Computed values

compound, system, method, remark, mean hop length along the easiest endless path [Å]
an extra B atom in amorphous W2N, mean over cells, r2SCAN on a learned potential's geometries, a learned potential made the glass, 1.3
single He atom inserted into amorphous Ru50Ta50, mean across supercells, r2SCAN on a learned potential's geometries, a learned potential made the glass, 2.3